{"compound": "trigonal Pb2SnSe2Te", "space_group": "P-3m1, trigonal", "system": "biaxial ε∥ = +3%, (10-10) plane", "method": "rev-vdW-DF2", "E_strain [meV atom⁻¹]": 12.45, "half-trace of the in-plane stress tensor (compression negative) [GPa]": 2.033}
{"compound": "B5N3PAs", "space_group": "Imm2", "system": "+0.75% shear strain between [001] and [100]", "method": "PET-OMAD-S (machine-learned potential)", "E_strain [meV atom⁻¹]": 0.309, "τ_shear [GPa]": 1.624}
{"compound": "trigonal CdZn5S4Se2", "space_group": "P3m1, trigonal", "system": "shear strain of +2.25% between the [11-20] and [1-100] directions", "method": "Stillinger-Weber (force field)", "E_strain [meV atom⁻¹]": 1.108, "τ_shear [GPa]": 0.738}
{"compound": "rhombohedral CdGa4P4Se", "space_group": "R3m, rhombohedral", "system": "-0.5% strain applied along the [0001] axis", "method": "MACE-MPA-0 (machine-learned potential)", "E_strain [meV atom⁻¹]": 0.204, "uniaxial normal stress (compression negative) [GPa]": -0.577}
{"compound": "orthorhombic CuSi2P3", "space_group": "Imm2, orthorhombic", "system": "biaxial ε∥ = -3%, (100) plane", "method": "r²SCAN", "E_strain [meV atom⁻¹]": 22.81, "half-trace of the in-plane stress tensor (compression negative) [GPa]": -6.905}
{"compound": "rutile SnO2", "system": "biaxial ε∥ = +0.75%, (100) plane", "method": "rigid-ion Morse (force field)", "E_strain [meV atom⁻¹]": 1.348, "half-trace of the in-plane stress tensor (compression negative) [GPa]": 2.394}
{"compound": "rhombohedral MgZrN2", "space_group": "R-3m, rhombohedral", "system": "biaxial ε∥ = +2%, (0001) plane", "method": "GGA-PBEsol", "E_strain [meV atom⁻¹]": 13.41, "half-trace of the in-plane stress tensor (compression negative) [GPa]": 9.402}
{"compound": "brownmillerite Sr2In2O5", "system": "+2% strain applied along the [001] axis", "method": "GGA-PBEsol", "E_strain [meV atom⁻¹]": 2.462, "uniaxial normal stress (compression negative) [GPa]": 2.591}
{"compound": "monoclinic Rb2ZrCl2I4", "space_group": "C2/m, monoclinic", "system": "biaxial ε∥ = +1%, (001) plane", "method": "PET-OMAD-S (machine-learned potential)", "E_strain [meV atom⁻¹]": 0.593, "half-trace of the in-plane stress tensor (compression negative) [GPa]": 0.242}
{"compound": "cubic Cu3AsS4", "space_group": "P-43m, cubic", "system": "[110] axis strained by +2%, remaining dimensions unchanged", "method": "PET-OMat-S (machine-learned potential)", "E_strain [meV atom⁻¹]": 2.576, "uniaxial normal stress (compression negative) [GPa]": 2.207}
{"compound": "Au3In", "space_group": "Pmmn", "system": "+1.5% biaxial strain in the (001) plane", "method": "MS0", "remark": "doubtful", "E_strain [meV atom⁻¹]": 4.758}
{"compound": "rock salt ZnO", "system": "-0.75% strain applied along the [001] axis", "method": "r²SCAN", "E_strain [meV atom⁻¹]": 0.243, "uniaxial normal stress (compression negative) [GPa]": -1.050}
{"compound": "AgAlTe2", "space_group": "Pmn21", "system": "+1.6% biaxial strain in the (100) plane, other dimensions held", "method": "SCAN+rVV10", "E_strain [meV atom⁻¹]": 4.471, "half-trace of the in-plane stress tensor (compression negative) [GPa]": 1.429}
{"compound": "orthorhombic K3Na6As2P", "space_group": "Immm, orthorhombic", "system": "biaxial ε∥ = +1.5%, (010) plane", "method": "GGA-PBEsol", "E_strain [meV atom⁻¹]": 1.349, "half-trace of the in-plane stress tensor (compression negative) [GPa]": 0.587}
{"compound": "stannite Cu2ZnGeSe4", "space_group": "I-42m", "system": "+1.8% shear strain between [001] and [100]", "method": "LDA", "E_strain [meV atom⁻¹]": 0.908, "τ_shear [GPa]": 0.777}
{"compound": "rhombohedral PtSSe", "space_group": "R-3m, rhombohedral", "system": "shear strain of +5.4% between the [1-100] and [0001] directions", "method": "r2SCAN+D3(BJ)", "E_strain [meV atom⁻¹]": 1.780, "τ_shear [GPa]": 0.373}
{"compound": "t-HfO2", "system": "+2% strain applied along the [110] axis", "method": "PET-OMat-S (machine-learned potential)", "E_strain [meV atom⁻¹]": 5.824, "uniaxial normal stress (compression negative) [GPa]": 8.294}
{"compound": "monoclinic Cd3Hg3Se2Te4", "space_group": "Cm, monoclinic", "system": "+1.2% strain applied along the [010] axis", "method": "r²SCAN", "E_strain [meV atom⁻¹]": 0.577, "uniaxial normal stress (compression negative) [GPa]": 0.462}
{"compound": "rhombohedral GeBi2Te4", "space_group": "R-3m, rhombohedral", "system": "-1.5% strain applied along the [1-100] axis", "method": "rVV10", "E_strain [meV atom⁻¹]": 1.228, "uniaxial normal stress (compression negative) [GPa]": -0.767}
{"compound": "orthorhombic Mg4ZnS2Se3", "space_group": "Imm2, orthorhombic", "system": "biaxial ε∥ = -0.75%, (001) plane", "method": "r²SCAN", "E_strain [meV atom⁻¹]": 0.480, "half-trace of the in-plane stress tensor (compression negative) [GPa]": -0.430}
{"compound": "cubic ordered Mg0.25Zn0.75Te", "space_group": "P-43m, cubic", "system": "biaxial ε∥ = +1.5%, (110) plane", "method": "MACE-MPA-0+D3(BJ) (machine-learned potential)", "E_strain [meV atom⁻¹]": 3.367, "half-trace of the in-plane stress tensor (compression negative) [GPa]": 1.202}
{"compound": "hexagonal BaNiO3", "space_group": "P6_3mc, hexagonal", "system": "biaxial ε∥ = -1%, (0001) plane", "method": "r²SCAN", "remark": "doubtful", "E_strain [meV atom⁻¹]": 1.930, "half-trace of the in-plane stress tensor (compression negative) [GPa]": -2.390}
{"compound": "Cd2HgZnSe3S", "space_group": "Pmm2", "system": "-1.2% biaxial strain in the (001) plane", "method": "GGA-PBEsol", "E_strain [meV atom⁻¹]": 1.199, "half-trace of the in-plane stress tensor (compression negative) [GPa]": -0.627}
{"compound": "rhombohedral ZnIn2S4", "space_group": "R3m, rhombohedral", "system": "biaxial ε∥ = +1%, (0001) plane", "method": "optB88-vdW+U", "E_strain [meV atom⁻¹]": 1.506, "half-trace of the in-plane stress tensor (compression negative) [GPa]": 1.119}
{"compound": "dolomite CaMgC2O6", "space_group": "R-3", "system": "+1% uniaxial strain along [0001]", "method": "GGA-PBEsol", "E_strain [meV atom⁻¹]": 0.174, "uniaxial normal stress (compression negative) [GPa]": 0.829}
{"compound": "Li2Ba2ZrS5", "space_group": "C2/m", "system": "-1% biaxial strain in the (001) plane", "method": "WC", "E_strain [meV atom⁻¹]": 1.582, "half-trace of the in-plane stress tensor (compression negative) [GPa]": -1.093}
{"compound": "Al2Se3", "space_group": "Cc", "system": "-2% biaxial strain in the (001) plane", "method": "r²SCAN", "E_strain [meV atom⁻¹]": 4.755, "half-trace of the in-plane stress tensor (compression negative) [GPa]": -1.605}
{"compound": "hexagonal InGaO3", "space_group": "P63/mmc", "system": "-1.5% uniaxial strain along [11-20]", "method": "r²SCAN", "E_strain [meV atom⁻¹]": 1.607, "uniaxial normal stress (compression negative) [GPa]": -3.005}
{"compound": "orthorhombic ordered AlP0.75Sb0.25", "space_group": "Amm2, orthorhombic", "system": "-1% strain applied along the [100] axis", "method": "PET-OMat-S (machine-learned potential)", "E_strain [meV atom⁻¹]": 0.696, "uniaxial normal stress (compression negative) [GPa]": -0.971}
{"compound": "Mg2Cd4TeSSe4", "space_group": "C2/m", "system": "-0.75% biaxial strain in the (001) plane", "method": "SevenNet-l3i5 (machine-learned potential)", "E_strain [meV atom⁻¹]": 0.814, "half-trace of the in-plane stress tensor (compression negative) [GPa]": -0.751}
{"compound": "rhombohedral Sr2Au3Ge", "space_group": "R-3m, rhombohedral", "system": "biaxial ε∥ = +1.5%, (0001) plane", "method": "MACE-MPA-0 (machine-learned potential)", "E_strain [meV atom⁻¹]": 2.036, "half-trace of the in-plane stress tensor (compression negative) [GPa]": 0.929}
{"compound": "orthorhombic Cd2HgS2Te", "space_group": "Imm2, orthorhombic", "system": "biaxial ε∥ = -1.5%, (010) plane", "method": "Stillinger-Weber (force field)", "E_strain [meV atom⁻¹]": 3.833, "half-trace of the in-plane stress tensor (compression negative) [GPa]": -1.512}